First-principles data

Within r2SCAN, the vacancy–H complex (V_N–H_i) in aluminum nitride (AlN) (lowest-energy configuration for each charge state) (remark: not checked against measurements) is found to have a V_rel (q = 0) of 1.7 Å3, a rate of change of formation energy with (001) in-plane biaxial tensile strain at charge 0 of -20 meV/%, a strain derivative of the defect formation energy for uniaxial stress along [100] (tensile strain positive), charge state 0, minimum over defect orientations of -15 meV/% and a strain derivative of the defect formation energy for uniaxial stress along [100] (tensile strain positive), charge state 0, maximum over defect orientations of -4 meV/%.
S incorporated on the O sublattice (SO) in ordered Hf0.5Zr0.5O2 [Pc] (ordered phase of the alloy, minimum-energy defect configuration at each q) was studied in r2SCAN (remark: not checked against measurements), where its charge-state -1 relaxation volume, Fermi level pinned to the valence band edge equals 11.6 Å3 and its trace of the relaxation volume tensor for q = -1, E_F at the CBM equals 9.6 Å3.
Within r2SCAN, Ni incorporated on the Ga sublattice (NiGa) in beta-gallium oxide (lowest-energy configuration for each charge state) (remark: not checked against measurements) is found to have a charge-state -1 relaxation volume, Fermi level pinned to the valence band edge of 2.4 Å3 and a trace of the relaxation volume tensor for q = -1, E_F at the CBM of -4.8 Å3.
As incorporated on the Hf sublattice (AsHf) in monoclinic hafnium oxide [P21/c] (lowest-energy configuration for each charge state) was studied in HSE06 (remark: not checked against measurements), where its charge-state -1 relaxation volume, Fermi level pinned to the valence band edge equals 6.2 Å3, its trace of the relaxation volume tensor for q = -1, E_F at the CBM equals 6.1 Å3, its change in formation energy per unit tensile biaxial strain in the (001) plane for charge state -1 with the Fermi level at the valence band maximum equals -93 meV/% and its rate of change of formation energy with axial tensile strain, stress applied along [100] only, charge -1, electron chemical potential at the valence band maximum equals -91 meV/%.
A native O interstitial (O_i) in magnesium oxide (MgO) (lowest-energy configuration for each charge state) was studied in DD-r2SCAN (remark: not checked against measurements), where its V_rel (q = 0) equals 13.3 Å3, its rate of change of formation energy with (001) in-plane biaxial tensile strain at charge 0 equals -211 meV/%, its strain derivative of the defect formation energy for uniaxial stress along [110] (tensile strain positive), charge state 0, minimum over defect orientations equals -139 meV/% and its strain derivative of the defect formation energy for uniaxial stress along [110] (tensile strain positive), charge state 0, maximum over defect orientations equals -59 meV/%.
Within PBEsol, Ru incorporated on the Cu sublattice (RuCu) in θ-copper dialuminide [I4/mcm] (remark: not checked against measurements) is found to have a relaxation volume ΔV_rel of 3.3 Å3, a rate of change of formation energy with (001) in-plane biaxial tensile strain of -37 meV/% and a dE_f/dε (uniaxial stress ∥ [100], tensile ε > 0) of -12 meV/%.
The bound N–vacancy pair, with the vacancy on the Al site, in platinum dialuminide (PtAl2) [Fm-3m] (4-fold Al-coordinated N, one Pt atom transferred from the Pt to the Al sublattice) was studied in r2SCAN (remark: rough, from a coarse k-mesh), where its relaxation volume ΔV_rel equals -11.8 Å3.
Within r2SCAN, B on Si's site next to interstitial O in zinc-blende SiGe [F-43m] (an ordered alloy, in its lowest form at each charge) (remark: not checked against measurements) is found to have a charge-state -1 relaxation volume, Fermi level pinned to the valence band edge of -4.5 Å3, a trace of the relaxation volume tensor for q = -1, E_F at the CBM of -1.7 Å3, a lowest (most negative or least positive) strain derivative of the formation energy among defect orientations, (001) biaxial tension, charge state -1, Fermi level at the valence band maximum of 21 meV/%, a biaxial strain coefficient of the defect formation energy ((001) plane, tensile positive), highest value over all orientations, charge state -1, Fermi energy at the valence-band edge of 36 meV/%, a rate of change of the formation energy with uniaxial-stress tensile strain along [110], q = -1, Fermi energy at the valence band edge, lowest value over orientations of -41 meV/% and a max. dE_f/dε over orientations (uniaxial stress ∥ [110], tensile ε > 0, q = -1, E_F = E_VBM) of 65 meV/%.
Within r2SCAN, Ir incorporated on the Si sublattice (IrSi) in β-silicon carbide (lowest-energy configuration for each charge state) (remark: not checked against measurements) is found to have a V_rel (q = 0) of 6.0 Å3, a lowest (most negative or least positive) strain derivative of the formation energy among defect orientations, (001) biaxial tension, q = 0 of -138 meV/%, a largest (most positive or least negative) strain derivative of the formation energy among defect orientations, (001) biaxial tension, q = 0 of -68 meV/%, a strain derivative of the defect formation energy for uniaxial stress along [110] (tensile strain positive), charge state 0, minimum over defect orientations of -73 meV/% and a strain derivative of the defect formation energy for uniaxial stress along [110] (tensile strain positive), charge state 0, maximum over defect orientations of -36 meV/%.
Within DD-r2SCAN, the N–C complex (N_C–C_i) in carbon (C) [Fd-3m] (lowest-energy configuration for each charge state) is found to have a charge-state -1 relaxation volume, Fermi level pinned to the valence band edge of 10.0 Å3, a trace of the relaxation volume tensor for q = -1, E_F at the CBM of 9.1 Å3, a lowest (most negative or least positive) strain derivative of the formation energy among defect orientations, (001) biaxial tension, charge state -1, Fermi level at the valence band maximum of -749 meV/%, a biaxial strain coefficient of the defect formation energy ((001) plane, tensile positive), highest value over all orientations, charge state -1, Fermi energy at the valence-band edge of -72 meV/%, a rate of change of the formation energy with uniaxial-stress tensile strain along [110], q = -1, Fermi energy at the valence band edge, lowest value over orientations of -371 meV/% and a max. dE_f/dε over orientations (uniaxial stress ∥ [110], tensile ε > 0, q = -1, E_F = E_VBM) of -12 meV/%.
In incorporated on the Ga sublattice (InGa) in gallium phosphide (GaP) (lowest-energy configuration for each charge state) was studied in DD-r2SCAN (remark: not checked against measurements), where its V_rel (q = 0) equals 9.8 Å3, its rate of change of formation energy with (001) in-plane biaxial tensile strain at charge 0 equals -64 meV/% and its strain coefficient of the formation energy for uniaxial stress along [110], tension positive, charge state q = 0 equals -31 meV/%.
The H–O complex (H_i–O_i) in cubic yttrium oxide (lowest-energy configuration for each charge state) was studied in DD-r2SCAN (remark: not checked against measurements), where its charge-state -1 relaxation volume, Fermi level pinned to the valence band edge equals 9.2 Å3, its trace of the relaxation volume tensor for q = -1, E_F at the CBM equals 4.6 Å3, its lowest (most negative or least positive) strain derivative of the formation energy among defect orientations, (001) biaxial tension, charge state -1, Fermi level at the valence band maximum equals -145 meV/%, its biaxial strain coefficient of the defect formation energy ((001) plane, tensile positive), highest value over all orientations, charge state -1, Fermi energy at the valence-band edge equals -51 meV/%, its rate of change of the formation energy with uniaxial-stress tensile strain along [110], q = -1, Fermi energy at the valence band edge, lowest value over orientations equals -108 meV/% and its max. dE_f/dε over orientations (uniaxial stress ∥ [110], tensile ε > 0, q = -1, E_F = E_VBM) equals -9 meV/%.
The H–H complex (H_i–H_i) in α-alumina (lowest-energy configuration for each charge state) was studied in HSE06 (remark: not checked against measurements), where its charge-state +2 relaxation volume, Fermi level pinned to the valence band edge equals 8.2 Å3, its trace of the relaxation volume tensor for q = +2, E_F at the CBM equals 24.7 Å3, its change in formation energy per unit tensile biaxial strain in the (001) plane for charge state +2 with the Fermi level at the valence band maximum equals 33 meV/%, its rate of change of the formation energy with uniaxial-stress tensile strain along [100], q = +2, Fermi energy at the valence band edge, lowest value over orientations equals -6 meV/% and its max. dE_f/dε over orientations (uniaxial stress ∥ [100], tensile ε > 0, q = +2, E_F = E_VBM) equals 21 meV/%.
Within RPBE, In on W's site next to a vacancy of W in W [Im-3m] (in the lowest form on its migration path) (remark: the same calculation in PBEsol missed its lab check) is found to have a relaxation volume ΔV_rel of -1.8 Å3.
Within r2SCAN, an arsenic–gallium divacancy (VAs–VGa) in CuAu-type In0.5Ga0.5As (ordered phase of the alloy, minimum-energy defect configuration at each q) (remark: not checked against measurements) is found to have a V_rel (q = 0) of 1.9 Å3, a rate of change of formation energy with (001) in-plane biaxial tensile strain at charge 0 of -32 meV/%, a strain coefficient of the formation energy (tension positive) for uniaxial loading along [100] of the tetragonal cell with free lateral relaxation, most negative or least positive over orientations, charge 0 of -34 meV/% and a formation energy change per unit tensile strain under uniaxial stress along [100] (tetragonal axes), highest value over orientations, q = 0 of 2 meV/%.
Interstitial N in BN [F-43m] (in its lowest form at each charge) was studied in DD-r2SCAN (remark: not checked against measurements), where its charge-state -1 relaxation volume, Fermi level pinned to the valence band edge equals 11.5 Å3, its trace of the relaxation volume tensor for q = -1, E_F at the CBM equals 10.9 Å3, its lowest (most negative or least positive) strain derivative of the formation energy among defect orientations, (001) biaxial tension, charge state -1, Fermi level at the valence band maximum equals -617 meV/%, its biaxial strain coefficient of the defect formation energy ((001) plane, tensile positive), highest value over all orientations, charge state -1, Fermi energy at the valence-band edge equals -151 meV/%, its rate of change of the formation energy with uniaxial-stress tensile strain along [110], q = -1, Fermi energy at the valence band edge, lowest value over orientations equals -311 meV/% and its max. dE_f/dε over orientations (uniaxial stress ∥ [110], tensile ε > 0, q = -1, E_F = E_VBM) equals -76 meV/%.